DFT results

- YPd₂GaSi [P4/nmm]: r2SCAN spectral reflectance R(λ) at 450 nm 41 %, spectral reflectance R(λ) at 550 nm 55 %, spectral reflectance R(λ) at 633 nm 61 %, spectral reflectance R(λ) at 650 nm 62 %
- SmZrF₇ [P2₁/c]: r2SCAN elastic constant C44 61.4 GPa, elastic constant C55 44.3 GPa, elastic constant C66 35.3 GPa, elastic constant C15 20.5 GPa, elastic constant C25 -17.3 GPa, elastic constant C35 0.4 GPa
- Rb₃Re₂O₈ [R3̄m]: r2SCAN saturation magnetic polarisation Js 0.048 T, degree of spin polarisation at the Fermi energy 100 %
- HfZr₂Pd₄P₄ [Pm]: r2SCAN Hf-site Vzz 11.6 ×10²¹ V/m², Hf-site field-gradient asymmetry parameter 0.72, magnitude of the Hf quadrupole coupling constant 948 MHz, highest zero-field quadrupole resonance frequency of the Hf nuclei 192 MHz
- Ca₂AlVO₅ [Cm]: r2SCAN+U ΔE to next VB (same spin) 0.12 eV
- Ta₄VRu₃ [Pmmm]: r2SCAN Re(ε) at 633 nm 5.3, imaginary part of the relative permittivity at 633 nm 31
- Ag₁₄AuAs [Amm2]: r2SCAN DOS at EF 0.29 per eV per atom
- TlTaS₄ [C2/c]: r2SCAN+rVV10 calculated minimum direct band gap 1.22 eV, bandgap calculated with spin–orbit coupling (SOC) 1.19 eV
- LaYSb [I4/mmm]: r2SCAN+rVV10 net magnetization 0.55 Bohr magnetons per atom
- YScGa4 [F-43m]: r2SCAN DOS at EF 0.35 per eV per atom
- Na2BeGeCl6 [R3]: r2SCAN+rVV10 magnitude of the Ge quadrupole coupling constant 34.0 MHz, highest zero-field quadrupole resonance frequency of the Ge nuclei 5.67 MHz
- C₁₂H₁₀CoN₄O₆V₂ [P1̄]: r2SCAN+rVV10 net magnetization 0.00 Bohr magnetons per atom
- KTlHgSnTe₄ [I222]: r2SCAN+rVV10 electron effective mass for density of states calculations 0.75 m_0, Nc at 300 K 1.6e+19 cm^-3, energy separation between the two lowest conduction bands 1.13 eV, hole mass 0.92 m_0, m*_DOS,h 2.6 m_0, effective density of states at the valence band edge at 300 K 1.1e+20 cm^-3
- ScCu₂Zn₄ [I4/mmm]: r2SCAN Cu–Cu nearest-neighbor distance 2.45 Å, Zn–Zn nearest-neighbor distance 2.48 Å, nearest-neighbour bond length d(Sc–Zn) 2.75 Å
- ZnGa₃ [P4/mmm]: r2SCAN 3d-projected local density of states at the Fermi level per eV per zinc atom 0.011, 4s-projected local density of states at the Fermi level per eV per gallium atom 0.12, 4p-projected local density of states at the Fermi level per eV per gallium atom 0.31
- BaAgZn₂Ga [Imm2]: r2SCAN E_form -0.28 eV atom⁻¹
- Ba2FeAs2O6 [C2/m]: r2SCAN+U elastic constant C44 3.5 GPa, elastic constant C55 2.9 GPa, elastic constant C66 27.8 GPa, elastic constant C15 -0.6 GPa, elastic constant C25 0.8 GPa, elastic constant C35 -2.7 GPa
- CoMn(PO4)2 [P1]: r2SCAN+U electron effective mass for density of states calculations 3.4 m_0, Nc at 300 K 1.6e+20 cm^-3, energy distance to the next-lowest conduction band with the same spin orientation 0.02 eV, energy of the opposite-spin conduction band minimum above the CBM 0.30 eV, hole mass 3.5 m_0, m*_DOS,h 2.6 m_0
- ZnScInTe₃ [Pnma]: r2SCAN+rVV10 magnitude of the Sc quadrupole coupling constant 8.75 MHz, highest zero-field quadrupole resonance frequency of the Sc nuclei 1.83 MHz, In-site Vzz -1.58 ×10²¹ V/m², In-site field-gradient asymmetry parameter 0.19, magnitude of the In quadrupole coupling constant 29.5 MHz, highest zero-field quadrupole resonance frequency of the In nuclei 4.91 MHz
- VFe₄AlSi₂ [R3̄m]: r2SCAN + spin-orbit coupling energy separation of the spin-split valence bands 0.00 meV, k-linear spin-splitting coefficient of the valence band 0.00 eV Å, conduction-band spin splitting Δc 0.00 meV, k-linear conduction-band spin-splitting coefficient 0.00 eV Å
- Cs₂As₂O₅ [P1]: r2SCAN average volume per atom 20.6 Å3/atom
- CoCu2 [Cmcm]: r2SCAN ρλ along the worst axis 18.0 ×10⁻¹⁶ Ω m²
- BaNiPtAl₅ [Imm2]: r2SCAN DOS at EF with SOC 0.28 per eV per atom
- SrBi₄S₇ [Cm]: r2SCAN+rVV10 electron effective mass for density of states calculations 0.58 m_0, Nc at 300 K 1.1e+19 cm^-3, energy separation between the two lowest conduction bands 0.59 eV, hole mass 0.91 m_0, m*_DOS,h 1.4 m_0, effective density of states at the valence band edge at 300 K 4.1e+19 cm^-3